First-principles data

In5AlP2As4 (Pm) by PET-MAD-S 1.6 (machine-learned potential) → Debye temperature derived from elastic moduli 266.2 K